Calculated properties

Crystal & System & Functional & Remark & Result \\
\hline
180°-twisted heterobilayer of CdCl$_2$ atop SnSe$_2$ sliding from the stacking sequence AbC AcB to AbC BaC & sites lettered from the bottom, anions in capitals, strained to a common lattice & LDA & not checked against measurements; the LDA lacks long-range dispersion & interlayer binding energy in AbC AcB stacking 8.10 meV/Å^2 \\
aq. reaction yielding SiF$_3$(NH$_2$) + SiF$_3$(OP(O)(OH)$_2$) from SiF$_3$(NHSiF$_3$) + H$_3$PO$_4$ & undissociated molecules at 1 mol/L in pure water, no explicit solvent & DLPNO-CCSD(T)/CBS//B3LYP-D4 plus ωB97M-V/SMD solvation & checked against only a few measurements & ΔG of reaction (25 °C) -28.9 kJ mol⁻¹ \\
2H-stacked WS$_2$ (P63/mmc) in which antimony substitutes for 2.08% of the sulfur atoms (impurity density 7.7×10²⁰ cm⁻³) & bulk layered crystal, periodic array of neutral dopants, at the undoped r2SCAN+rVV10 lattice, no spin-orbit coupling & TASK on r²SCAN+rVV10 geometries & the same calculation in HSE06 missed its lab check & calculated ΔE$_g$ (undoped host, same hole density, jellium background) 0.005 eV; hole optical effective mass (undoped host, same hole concentration, jellium background) 0.761 m0; unscreened plasma energy E$_p$ of the host crystal with the same hole density compensated by jellium instead of dopant ions 1.18 eV \\
Ge(100) 2×1 with each dimer OH-capped on one atom and H-capped on the other, the OH-capped atoms all on the same side of the row, and 3.1 F per nm² substituted for OH & removal of one surface atom as GeF(g), 1.28 nm² cell & r²SCAN+rVV10 & not checked against measurements; an upper bound & lowest removal energy found among the sites, with any ligands supplied by the surface 4.97 eV \\
pristine TiN(100) & one impact of a neutral 25 eV Ar atom, incident along the normal, aimed at a point 0.1 Å from the middle of the widest gap between the top atoms, on a line that passes 1.40 Å from N at the top and 1.58 Å from N at the top, slab at 0 K, at the moment of the greatest force on the projectile & r²SCAN molecular dynamics & one trajectory, not a mean & force on the bombarding species 23.3 eV/Å; distance between the projectile and the nearest Ti atom 1.81 angstrom; projectile depth d below the host's uppermost atom (d < 0 above it) -0.74 angstrom; projectile's kinetic energy 5.70 eV \\
reaction cyclo[C(CH2CH3)CH2CH2CHCH]* → EtCpH* + H* on Al-terminated NiAl(100) & EtCpH: 1-ethylcyclopentadiene & harmonic transition-state theory on RPBE//rev-vdW-DF2 & the barrier may be too low, as DFT didn't follow the whole path & log10 k$_{fwd}$ (s⁻¹) at 200 °C 4.9; log10 k$_{fwd}$ (s⁻¹) at 300 °C 6.4; log10 k$_{fwd}$ (s⁻¹) at 400 °C 7.5; log10 of the reverse reaction rate per site in s⁻¹ at unit coverages and 300 °C 1.8 \\
net reaction Mo(C$_6$H$_6$)$_2$ (gas) + 2 SiH$_3$CH$_3$ (gas) ⟶ MoSi$_2$ (solid) + 2 C$_6$H$_6$ (gas) + C$_2$H$_4$ (gas) + 4 H$_2$ (gas) & - & ωB97M(2) with measured sublimation enthalpies and rev-vdW-DF2's formation energy of the solid & the same calculation in ωB97M-V missed its lab check & reaction enthalpy at 298 K -1.26 eV \\
reconstructed amorphous Al$_2$O$_3$ with F & one impact of a neutral 15 eV Ar atom, incident along the normal, aimed at a point 0.1 Å from the middle of the widest gap between the top atoms, on a line that passes 0.39 Å from Al 1.4 Å below the top and 1.55 Å from O 0.9 Å below the top, slab at 0 K, depths below the host's highest atom, negative above it & r²SCAN molecular dynamics & one trajectory, not a mean; a learned potential made the glass & slab kinetic energy at 1.3 fs 0.00 eV; slab kinetic energy at 8.9 fs 0.00 eV; slab kinetic energy at 16.6 fs 0.01 eV; slab kinetic energy at 24.5 fs 0.20 eV; slab kinetic energy at 32.4 fs 3.09 eV; slab kinetic energy at 44.8 fs 7.97 eV \\